With RPBE, we obtain for a sheet of Bi4Te3Se3 a calculated band-gap energy of 0.79 eV.

Calculations on intermetallic PdAu3 (space group No. 12) (+2.4% (100) biaxial strain, out-of-plane dimension fixed) with GGA-PBE yield a N(E) within ~0.2 eV of EF of 0.358 states/eV per atom and a ⟨σ∥⟩ (tension positive) of 6.214 GPa.

With DFT-LDA, we obtain for TaVS5 (space group Pm) a volume per atom of 19.4 Å^3/atom.

With revTPSS, we obtain for tantalum hafnium carbide (TaHfC2) (space group No. 187) (remark: doubtful: it includes the strain energy of another functional's geometry) a formation energy of -0.33 eV atom⁻¹.